At the PBE0-D3(BJ)//ωB97X-D3(BJ) level, the gas-phase dissociation HfPh(OMe)3 → HfPh(OMe)2 + OCH3 (remark: not checked against measurements) shows a bond dissociation energy at 0 K of 5.14 eV.